Be_i in ruthenium silicide (RuSi) (Pm-3m) was studied in PBEsol on r2SCAN geometries (remark: not checked against measurements), where its heat of solution of Be from bulk beryllium equals 3.86 eV.
An I atom (bonded to Si of the surface) of reacted SiH2I2 (split into H2ISi (on N and Si) and I (on Si)) on beta-Si3N4 (0001) (clean surface) (adsorbed at a surface density of 0.67 × 10¹⁴ per cm²) was studied in r2SCAN on r2SCAN+rVV10 geometries (remark: the surface is metastable, as it has a lower form; other products may be lower), where its ground-state partial charge on I from Bader analysis equals -0.54 e, its Bader charge of I with the core hole (hole charge included) equals 0.11 e and its increase in the adsorbate's Bader electron population with the core hole (an overestimate of the charge transfer) equals 0.32.
A Mo atom (bonded to 6 C, and to Ga of the surface) of intact adsorbed Mo(CO)6 on pristine GaN(10-10) (adsorbed at a surface density of 1.01 × 10¹⁴ per cm²) was studied in r2SCAN on r2SCAN+rVV10 geometries, where its ground-state partial charge on Mo from Bader analysis equals 1.36 e, its Bader charge of Mo with the core hole (hole charge included) equals 1.04 e and its increase in the adsorbate's Bader electron population with the core hole (an overestimate of the charge transfer) equals 0.32.
Within r2SCAN+rVV10 with HSE06 band edges + a hydrogenic model with r2SCAN's band mass, interstitial Li in In4AsP3 (P-43m) (an ordered alloy, in the growth that favours it most, with chemical potentials relative to the elements of -0.93 eV for Li) (remark: a lower state may be missing; not checked against measurements) is found to have a formation energy at the VBM for charge state 0 of 0.50 eV.
one Pb atom on free-standing monolayer 1T-PtSe2 with one Pt vacancy was studied in rev-vdW-DF2 on r2SCAN+rVV10 geometries (remark: not checked against measurements; the atom pulls one of the sheet's from its place; leaving the opening costs more), where its out-of-plane diffusion barrier across the sheet from the top side, from the landing site equals 0.99 eV and its energy barrier for penetration through the sheet from below, measured from the landing site equals 1.04 eV.
Within rev-vdW-DF2, the reaction HfHCpN* → HfCpN* + H* on Hf/N-terminated HfN(100) (remark: this method missed its lab check) is found to have a transition-state energy relative to the adsorbed reactant of 1.31 eV.
bond cleavage in CH3CH2I* yielding CH3CHI* and H* on the (111) facet of Ir after preadsorption of 1.9 C5H4Et per nm² (cell cross-section 1.61 nm^2) was studied in rev-vdW-DF2 (remark: this method missed its lab check on clean surfaces' barriers; a reactant or product has no intact minimum; the clean surface's cell may differ in width), where its ΔETS relative to the clean surface (gas-phase reference for both) equals 0.47 eV.
Within transition-state theory on RPBE with r2SCAN+rVV10's prefactor, an isolated Co adatom on Mo(211) (remark: the same calculation in r2SCAN+rVV10 missed its lab check on barriers; functionals disagree on its spin) is found to have a hopping rate per path in the second easiest direction at 25 °C of 1.9e-10 s⁻¹, a hopping rate per path in the second easiest direction at 100 °C of 5.5e-06 s⁻¹, a hopping rate per path in the second easiest direction at 250 °C of 0.69 s⁻¹ and a hopping rate per path in the second easiest direction at 400 °C of 460 s⁻¹.
A Ga atom (bonded to 4 O; 2.55 Å from the defect) at an O vacancy holding one H (charge +1; as H on metal; the missing O was bonded to 3 Ga; nearest metals Ga at 1.7 Å, Ga at 2.7 Å, Ga at 2.8 Å, Ga at 3.1 Å and Ga at 3.4 Å) in a-Ga-Zn-O (cation ratio Ga:Zn = 5:1) was studied in LAK on r2SCAN geometries (remark: such values missed their lab check; a learned potential made the glass; the sign means little, as η is near 1), where its ⁷¹Ga quadrupolar coupling constant C_Q equals -19.8 MHz.
Within DFT-r2SCAN, a Zn_Ga-H_i pair in CuAu-type In0.5Ga0.5As (alternating In and Ga (001) planes (real alloy largely random), charge state 0) is found to have a Bader charge of one As atom 2.5 Å from the defect center of -0.27 e, an avg. Bader charge (2 As sites, 2.6 Å from defect center) of -0.71 e, a Bader charge of one As atom 2.9 Å from the defect center of -0.71 e, a Bader charge of one Ga atom 3.9 Å from the defect center of 0.68 e, an avg. Bader charge (2 In sites, 4.0 Å from defect center) of 0.70 e and an avg. Bader charge (2 In sites, 4.3 Å from defect center) of 0.71 e.
A Ga atom (bonded to 4 O; 3.09 Å from the defect) at an O vacancy holding one H (charge +1; as H on metal; the missing O was bonded to 2 Ga and 1 Zn; nearest metals Zn at 1.9 Å, Ga at 2.0 Å, Ga at 3.1 Å, Zn at 3.3 Å and Zn at 3.5 Å) in a-Ga-Zn-O (cation ratio Ga:Zn = 1:1) was studied in DFT-r2SCAN (remark: not checked against measurements; a learned potential made the glass; without the cell's charged background, about 0.2 eV higher per unit of positive charge; with the core hole its sign may differ), where its initial-state gallium 1s core-electron binding energy minus its mean value in the film without defects equals 0.17 eV and its Ga 1s BE shift (initial state only, same atom, defective minus pristine) equals 0.24 eV.
gaseous MgCl(NHMe) (name: chloro(methylamido)magnesium) was studied in binary-encounter-Bethe (BEB) theory on Hartree-Fock orbitals with an ωB97M-V threshold (remark: this method missed its lab check), where its total electron-impact ionization cross section at the peak equals 11.3 Å².
A surface Hf atom (bonded to 5 O and F, and to F of the adsorbate; 3.2 Å below the adsorbate-free surface's top heavy atom) beside reacted F2 (split into 2 × F (on Hf)) on am-HfO2 with a surface F concentration of 6.7 at./nm² (adsorbed at a surface density of 0.84 × 10¹⁴ per cm²) was studied in r2SCAN ΔSCF on r2SCAN+rVV10 geometries (remark: its lab check passed, but had no case like this; one small patch, and a learned potential made the glass; the surface is metastable, as it has a lower form; its calibration, in a metal, may not carry over; other products may be lower; less sure for a transition metal in a compound), where its BE(Hf 4f7/2) relative to E_vac of the surface prior to adsorption (single-line experimental calibration) equals 22.23 eV.
Interstitial Ta in cubic BAs (F-43m) (charge +1) was studied in r2SCAN + T-matrix (remark: not checked against measurements), where its lowest resonant phonon-scattering frequency, sharp or broad, from the scattering phase shifts equals 2.7 THz.
Within DFT-HSE06, diffusion of interstitial molybdenum in argutite (GeO2) (path: the lowest for long-range travel along one line, charge +2) (remark: a rival form or path lies close; the supercell may bias an open shell's anisotropy; not checked against measurements) is found to have a lowest eigenvalue of the saddle-point elastic dipole tensor relative to the orientation-averaged ground state (positive for lattice expansion) of -25.8 eV, an intermediate principal value of the saddle-point elastic dipole tensor relative to the orientation-averaged ground state (positive = expansive) of -10.6 eV and a ΔP_max, largest principal elastic dipole of the transition state after subtracting the orientation-averaged ground-state dipole (positive for dilatation of the crystal) of 5.8 eV.
Within r2SCAN ΔSCF on r2SCAN+rVV10 geometries, a Ta atom (bonded to 5 N, and to O of the surface) of intact adsorbed Ta(NMe2)5 on amorphous Al2O3 with 7.2 OH per nm² (coverage 0.45 per nm²) (remark: its lab check passed, but had no case like this; one small patch, and a learned potential made the glass; the surface is metastable, as it has a lower form; partly dissociated, with a bond stretched by over 18%; its calibration, in a metal, may not carry over; at best metastable, as a reacted form is lower; a bond of the surface opens; less sure for a transition metal in a compound) is found to have a BE(Ta 4f7/2) relative to E_vac of the surface prior to adsorption (single-line experimental calibration) of 29.46 eV.
An O atom (bonded to 3 In; 3.31 Å from the defect) at an O vacancy holding one H (charge -1; as H on metal; the missing O was bonded to 2 In and 2 Ga; nearest metals Ga at 1.8 Å, In at 2.4 Å, Ga at 2.5 Å, In at 3.1 Å and In at 3.3 Å) in amorphous 2:3:1 indium-gallium-zinc oxide was studied in DFT-r2SCAN (remark: such values missed their lab check; a learned potential made the glass; it may ionize in a larger cell; metals trap two of the electrons, and in HSE06 such forms are almost never as stable as charge +1), where its ¹⁷O quadrupole coupling C_Q (eQV_zz/h) equals 5.90 MHz and its quadrupole asymmetry parameter η equals 0.37.
Within PBEsol ΔSCF on r2SCAN geometries, a Hf atom (bonded to 7 O at 2.04 to 2.50 Å; bonded to the added O; 3.2 Å into the amorphous HfO2 from the electrode's outer plane) at interstitial O (1.4 Å outside the electrode's outer plane) in a stack of amorphous HfO2 between W(110) electrodes with 6.2 more O per nm² (remark: atoms' shifts narrowly missed their lab check; one small model of the interface; the stack has a lower, rebuilt form; without the defect, a final state screened by an electron from the metal, up to 1 eV under the poorly screened one; a final state screened by an electron from the metal, up to 1 eV under the poorly screened one; the frozen core made Hf's shifts 21% too large in test molecules) is found to have a defect-induced shift in the Hf 4f binding energy of the same atom of 0.30 eV, a contribution of initial-state effects to the hafnium 4f XPS shift compared with the same atom without the defect of 0.16 eV and a final-state (screening) contribution to the Hf 4f binding energy shift relative to the same atom in the defect-free structure of 0.14 eV.
Within binary-encounter-Bethe (BEB) theory on Hartree-Fock orbitals with an ωB97M-V threshold, gaseous HSO2 (name: hydridodioxosulfur) (remark: this method missed its lab check) is found to have a total electron-impact ionization cross section at the peak of 5.47 Å².
An ordered monolayer of the thiol C6H5F9S (R-SH → RS* + H*, R = 1H,1H,2H,2H-perfluorohexyl, H* on a surface anion) on bare anatase TiO2(101) (2.07 molecules per nm², 2 per cell) was studied in rev-vdW-DF2 (remark: this kind of calculation missed its lab check; such tilts were far too large; protons moved, so the layer isn't quite the equation's product), where its average tail tilt angle from the surface normal equals 66 °.
Within DFT-HSE06, V_O near the Al2O3/InP(001) interface (In-terminated InP) (3.3 Å into the amorphous Al2O3 from interface 2, the lower cation-terminated (001) face of InP against Al2O3, at a site bonded to 3 Al) (remark: one site in one model) is found to have a total spin magnetic moment (q = 0) of 0.00 μ_B and a shortest Al–Al internuclear distance across the vacancy with defect charge q = 0 of 2.69 angstrom.
Within r2SCAN+rVV10, rock salt-type GaN:Zn,Mo (25% Zn, 8.33% Mo, relative to all cations) (zero pressure, one Ga32Zn12Mo4N48 SQS) (remark: this method missed its lab check; an electronic state is unsure; a structure has almost no gap, so the k-mesh may be too coarse) is found to have a total energy difference with respect to the wurtzite phase of 618.7 meV per formula unit.
Within r2SCAN+rVV10, the reaction Si-Si + HCl → Si-Cl + H-Si of one molecule with one Si-Si bond in x = 1.75 composition of a-SiOₓ modeled by Si40O70 (molecule next to the bond, unreacted, typical Si–Si bond of 2.29 Å (attacked Si: 3 O, 1 Si, leaving Si: 3 O, 1 Si at 108°, 109°, 111° to the bond)) (remark: the glass is a bond-switching model) is found to have a Bader charge on Si at the site of attack of 2.20 e, a Bader charge on the leaving Si atom of 2.73 e, a Bader effective charge of the Cl atom originating from the molecule of -0.34 e and a net Bader charge on the transferring H of 0.34 e.
A Ge_Si-Na_i pair in quartz (SiO2) (P3221) (charge 0, spin 1/2, about C1 symmetry, nucleus: O with 2 Si at 1.61 Å, 3.63 Å from the atom with the most spin) was studied in PBEsol on HSE06 geometries (remark: this charge is never the stable one), where its ¹⁷O isotropic hyperfine coupling constant equals -7.63 MHz, its ¹⁷O anisotropic HFCC A_aniso (A∥ = A_iso + 2A_aniso) equals -0.82 MHz, its ¹⁷O CQ equals -5.19 MHz and its site spin magnetisation (Voronoi-cell integration) equals 0.019 electrons.
Within harmonic transition-state theory on rev-vdW-DF2, Rh(acac)(CO)2* → Rh(CH3C(O)CHC(CH2)O)(CO)2* + H* on Rh(211) with 7.3 preadsorbed CO per nm² (1.78 nm² cell, acac: acetylacetonate) (remark: this method missed its lab check on clean surfaces' barriers; the barrier may be too high, as the path starts above the reactants' lowest state; may be too fast, as any rise to the separated fragments isn't counted) is found to have a log10 of the forward rate constant in s⁻¹ at 200 °C of 7.3, a log10 of the forward rate constant in s⁻¹ at 300 °C of 8.2, a log10 of the forward rate constant in s⁻¹ at 400 °C of 8.7 and a log₁₀ of the reaction probability per gas-surface collision at 300 °C, without blocking by the layer of 0.0.
Within DFT-HSE06, N-on-O substitutional defect near the amorphous Al2O3/amorphous InGaZnO4 heterointerface (site in the amorphous InGaZnO4 film, 6.6 Å off interface 2, bonds to 2 gallium, 1 indium and 1 zinc) (remark: one site in one model; a metastable level; the glass itself may hold the carrier; includes a wider rearrangement of the stack; not converged with the cell's size; an unsure charge correction; its depth differs with its charge; this method missed its lab check; includes rebonding) is found to have a vertical transition level relative to the a-InGaZnO4 valence band maximum, q = +1 → +2 of 0.18 eV, a structural relaxation energy after vertical charging, q = +1 to q = +2 of 1.75 eV and a ΔQ (+2/+1) of 13.8 amu^½ Å.
Within PBEsol ΔSCF on r2SCAN geometries, a Nb_W-V_Se pair in 2H-WSe2 (P63/mmc) (2H polytype, at the measured lattice, charge -1, atom: Nb with 5 Se at 2.54 to 2.57 Å and 4 W at 3.11 to 3.27 Å, part of the defect) (remark: such values missed their lab check, which had only other elements) is found to have a Nb 3d XPS chemical shift vs. Nb on the W site (q = -1) of 0.08 eV.
Vacancy-mediated migration of lanthanum in nickel silicide (Ni2Si) (Pnma) (Ni-substitutional, in a pair with V_Ni, axes chosen so that c > a > b) was studied in DFT-r2SCAN (remark: in the lowest pair an atom of Si has filled the Ni vacancy and left its own site empty), where its lanthanum Bader net charge in the minimum-energy state equals 1.26 e, its local magnetic moment on La in the most stable configuration equals 0 μ_B, its ΔV_rel (ground state) equals 16.8 Å³, its shortest La-Ni distance in the lowest-energy state equals 2.50 angstrom and its shortest La-Si distance in the lowest-energy state equals 3.00 angstrom.
Within r2SCAN+rVV10, one triplet O2 molecule in amorphous phase of Ta3N5 (guest stationary in the most stable position of one cell, its centre 1.89 Å from the nearest atom of the empty glass, nearest guest–host pair O–N at 2.27 Å) (remark: a learned potential made the glass; bonds of the glass change; the search can miss sites where the gas takes an electron or reacts; for the intact gas, which may also react with the glass; the gas is partly an ion, which semilocal DFT favours; some of the gas's spin passes to the glass) is found to have a net Bader charge on the molecule of -0.96 e, a proportion of the isolated molecule's spin that remains localised on it of 0.35, a molecular bond length of 1.372 angstrom, a maximum atomic displacement of the glass of 1.18 angstrom, an energy cost of deforming the glass of 1.76 eV and a residual deformation energy of the host after guest removal of 0.32 eV.
Within DFT-r2SCAN, an O atom (bonded to 1 In and 2 Ga; to 2 In and 2 Ga without the defect; 2.60 Å from the defect) at an O vacancy holding two H (charge 0; as two H on metals; the missing O was bonded to 1 In, 1 Ga and 1 Zn; nearest metals Ga at 1.8 Å, Zn at 1.9 Å, In at 2.2 Å, Ga at 3.2 Å and Ga at 3.5 Å) in amorphous 3:2:1 indium-gallium-zinc oxide (remark: not checked against measurements; a learned potential made the glass; with the core hole its sign may differ) is found to have an initial-state oxygen 1s core-electron binding energy minus its mean value in the film without defects of -0.12 eV and an O 1s BE shift (initial state only, same atom, defective minus pristine) of -0.11 eV.
the aqueous cleavage of the Ga-O bond of Ga(OH)2(H2O)-OSn(OH)3 (a cluster model of an oxide of In, Ga, Zn or Sn, such as IGZO or ITO) by oxalic acid (3 additional explicit water molecules, 1 M etchant, pathway in which the metal first binds the incoming group) was studied in ωB97M-V/SMD//B3LYP-D4 (remark: this method missed its lab check; the change with temperature is unreliable; the metal has fewer neighbors than in many solids, so may react far more easily than its film; the metal may hold too few waters; ωB97M-V's barriers on metals are below measured ones; forms with a further bridge, which can be much lower, were left out), where its ΔG‡ at 80 °C (maximum rise in G from the reactants or any prior minimum) equals 49.7 kJ/mol and its log₁₀(k_TST/s⁻¹) per bond (80 °C, [etchant] = 1 M) equals 5.5.
Within DFT-r2SCAN, the recoil ejection of O from the surface of fluorinated bixbyite Y2O3(111) with 3.1 bridging F per nm² (outward normal impulse on the oxygen atom, bound to the surface via 4 yttrium neighbors and recessed 1.78 Å from the highest atom, 1.94 nm² simulation cell at 0 K) (remark: not checked against measurements) is found to have a rigid dissociation energy for loss of neutral O (no atoms relaxed) of 9.85 eV.